## elementary step Al(CH₃)₃* → Al(CH₃)₂* + CH₃* on Al₃Sc(111) (Al/Sc termination) precovered with 8.6 CH₃ per nm², 1.16 nm² surface supercell
RPBE//rev-vdW-DF2 results
remark: this method puts whole depositions too far uphill
energy of reaction with all species adsorbed separately: 2.00 eV